According to hybrid DFT (HSE06), BeP2O6 [C2221] has an electronic permittivity of 2.27, a refractive index of 1.51, a birefringence of 0.017, a reflectance below the gap of 0.041 and an electronic polarisability of 8.08 Å³ per formula unit.
According to DFT (r2SCAN), cadmium beryllium sulfide (Cd4BeS5) [I-4] has an electronic permittivity of 5.45, an ionic permittivity of 3.67, a refractive index of 2.33, a birefringence of 0.009, a reflectance below the gap of 0.160 and an electronic polarisability of 32.3 Å³ per formula unit.
According to r²SCAN+U and HSE06, MnO6TeZn [P-31c] has an electronic permittivity of 4.73, an ionic permittivity of 9.11, a refractive index of 2.18, a birefringence of 0.355, a reflectance below the gap of 0.137 and an electronic polarisability of 12.8 Å³ per formula unit.
According to DFT (r2SCAN), copper zinc oxide (Cu2ZnO4) [I41/amd] has an electronic permittivity of 7.57, an ionic permittivity of 3.45, a refractive index of 2.75, a birefringence of 0.779, a reflectance below the gap of 0.218 and an electronic polarisability of 12.5 Å³ per formula unit.
According to hybrid DFT (HSE06), BaCINO [Pnma] has an electronic permittivity of 3.23, a refractive index of 1.80, a birefringence of 0.119, a reflectance below the gap of 0.081 and an electronic polarisability of 12.1 Å³ per formula unit.
According to r²SCAN and r²SCAN+rVV10, AsBa2BiCa2O [I4mm] has an electronic permittivity of 8.24, an ionic permittivity of 12.3, a refractive index of 2.87, a birefringence of 0.308, a reflectance below the gap of 0.234 and an electronic polarisability of 34.1 Å³ per formula unit.
According to DFT (r2SCAN), K2YF5 [Pnma] has an electronic permittivity of 2.11, an ionic permittivity of 4.28, a refractive index of 1.45, a birefringence of 0.012, a reflectance below the gap of 0.034 and an electronic polarisability of 8.20 Å³ per formula unit.
At the hybrid DFT (HSE06) level, praseodymium bromide (PrBr3) [P63/m] shows an electronic permittivity of 4.15, a refractive index of 2.04, a birefringence of 0.084, a reflectance below the gap of 0.117 and an electronic polarisability of 14.8 Å³ per formula unit.
At the hybrid DFT (HSE06) level, calcium carbonate (CaCO3) [P-1] shows an electronic permittivity of 2.59, a refractive index of 1.61, a birefringence of 0.183, a reflectance below the gap of 0.055 and an electronic polarisability of 4.96 Å³ per formula unit. In experiments on CaCO3 (calcite), the refractive index is 1.658 (at 589 nm, one index of a birefringent crystal). In experiments on CaCO3 (calcite, R-3c), the electronic permittivity is 2.182 (along c, extrapolated from visible refractive index, refractive index dispersion) and the size of the birefringence is 0.17195 (single crystal).
According to hybrid DFT (HSE06), potassium stannate trihydrate (K2Sn(OH)6) [R-3] has an electronic permittivity of 2.54, a refractive index of 1.59, a birefringence of 0.026, a reflectance below the gap of 0.052 and an electronic polarisability of 12.6 Å³ per formula unit.
According to DFT (r2SCAN), K2ReH9 [P-62m] has an electronic permittivity of 2.69, an ionic permittivity of 4.24, a refractive index of 1.64, a birefringence of 0.003, a reflectance below the gap of 0.059 and an electronic polarisability of 12.4 Å³ per formula unit.
According to hybrid DFT (HSE06), CaFeLaO6Ta [Pc] has an electronic permittivity of 4.33, a refractive index of 2.08, a birefringence of 0.025, a reflectance below the gap of 0.123 and an electronic polarisability of 15.8 Å³ per formula unit.
According to hybrid DFT (HSE06), sodium erbium sulfide (NaErS2) [R-3m] has an electronic permittivity of 4.63, a refractive index of 2.15, a birefringence of 0.239, a reflectance below the gap of 0.134 and an electronic polarisability of 11.6 Å³ per formula unit.
According to DFT (r2SCAN), tin iridium selenide (SnIrSe) [P21/c] has an electronic permittivity of 18.8, an ionic permittivity of 8.69, a refractive index of 4.33, a birefringence of 0.148, a reflectance below the gap of 0.391 and an electronic polarisability of 12.5 Å³ per formula unit.
According to hybrid DFT (HSE06), potassium fluoride (KF) [Pm-3m] has an electronic permittivity of 2.06, a refractive index of 1.44, a birefringence of 0.000, a reflectance below the gap of 0.032 and an electronic polarisability of 2.01 Å³ per formula unit. In the lab, KF (Fm-3m) shows an electronic permittivity of 1.85 (square of refractive index). In the lab, KF (cubic, Fm-3m) shows a refractive index of 1.352.
According to hybrid DFT (HSE06), FeTi2O2(PO4)2 [P21/c] has an electronic permittivity of 3.69, a refractive index of 1.92, a birefringence of 0.142, a reflectance below the gap of 0.099 and an electronic polarisability of 19.8 Å³ per formula unit.
At the hybrid DFT (HSE06) level, bismuth scandium iridium oxide (BiSc2IrO8) [Cmmm] shows an electronic permittivity of 6.18, a refractive index of 2.49, a birefringence of 0.645, a reflectance below the gap of 0.182 and an electronic polarisability of 22.2 Å³ per formula unit.
According to r²SCAN+U and HSE06, silver nickel indium fluoride (AgNiInF6) [P-31c] has an electronic permittivity of 2.31, an ionic permittivity of 3.49, a refractive index of 1.52, a birefringence of 0.047, a reflectance below the gap of 0.043 and an electronic polarisability of 9.46 Å³ per formula unit.
According to hybrid DFT (HSE06), GeS4Sn3 [Pm] has an electronic permittivity of 11.6, a refractive index of 3.41, a birefringence of 0.249, a reflectance below the gap of 0.299 and an electronic polarisability of 35.2 Å³ per formula unit.
At the DFT (r2SCAN) level, Sr2MoO5 [P1] shows an electronic permittivity of 3.43, an ionic permittivity of 5.94, a refractive index of 1.85, a birefringence of 0.070, a reflectance below the gap of 0.089 and an electronic polarisability of 14.1 Å³ per formula unit.
According to hybrid DFT (HSE06), bismuth zinc oxide (Bi2ZnO4) [C2/m] has an electronic permittivity of 5.14, a refractive index of 2.27, a birefringence of 0.286, a reflectance below the gap of 0.150 and an electronic polarisability of 14.3 Å³ per formula unit.
At the hybrid DFT (HSE06) level, K2CuVSe4 [Fddd] shows an electronic permittivity of 5.32, a refractive index of 2.31, a birefringence of 0.406, a reflectance below the gap of 0.156 and an electronic polarisability of 30.1 Å³ per formula unit.
At the hybrid DFT (HSE06) level, AgCsN2O6 [C2/m] shows an electronic permittivity of 2.49, a refractive index of 1.58, a birefringence of 0.117, a reflectance below the gap of 0.050 and an electronic polarisability of 12.5 Å³ per formula unit.
At the hybrid DFT (HSE06) level, Ba2F2S3V [Pnma] shows an electronic permittivity of 4.25, a refractive index of 2.06, a birefringence of 0.139, a reflectance below the gap of 0.120 and an electronic polarisability of 22.9 Å³ per formula unit.
According to DFT (r2SCAN), barium lanthanum scandium oxide (BaLaScO4) [I4mm] (remark: has imaginary modes) has an electronic permittivity of 4.46, a refractive index of 2.11, a birefringence of 0.057, a reflectance below the gap of 0.128, an electronic polarisability of 13.7 Å³ per formula unit and a highest polar longitudinal frequency of 670 cm-1.
According to DFT (r2SCAN), AgPS3 [C2/m] has an electronic permittivity of 5.71, an ionic permittivity of 2.69, a refractive index of 2.39, a birefringence of 0.315, a reflectance below the gap of 0.168 and an electronic polarisability of 16.2 Å³ per formula unit.
At the hybrid DFT (HSE06) level, WOF3 [P212121] shows an electronic permittivity of 3.83, a refractive index of 1.96, a birefringence of 0.478, a reflectance below the gap of 0.105 and an electronic polarisability of 7.57 Å³ per formula unit.
According to hybrid DFT (HSE06), Ba6Cl2O12PtRu2 [P-3m1] has an electronic permittivity of 3.71, a refractive index of 1.93, a birefringence of 0.029, a reflectance below the gap of 0.100 and an electronic polarisability of 50.4 Å³ per formula unit.
At the hybrid DFT (HSE06) level, strontium vanadium oxide (Sr2V3O9) [Cc] shows an electronic permittivity of 3.86, a refractive index of 1.96, a birefringence of 0.043, a reflectance below the gap of 0.106 and an electronic polarisability of 21.6 Å³ per formula unit.
At the DFT (r2SCAN) level, Ba2ErSbO6 [Fm-3m] shows an electronic permittivity of 3.96, an ionic permittivity of 16.5, a refractive index of 1.99, a birefringence of 0.000, a reflectance below the gap of 0.110 and an electronic polarisability of 17.5 Å³ per formula unit.
At the hybrid DFT (HSE06) level, MoO24P6V3 [P1] shows an electronic permittivity of 4.96, a refractive index of 2.23, a birefringence of 0.138, a reflectance below the gap of 0.144 and an electronic polarisability of 59.4 Å³ per formula unit.
At the r²SCAN and r²SCAN+rVV10 level, H4N2TeZn [P21] shows an electronic permittivity of 4.56, an ionic permittivity of 1.51, a refractive index of 2.14, a birefringence of 0.359, a reflectance below the gap of 0.131 and an electronic polarisability of 13.2 Å³ per formula unit.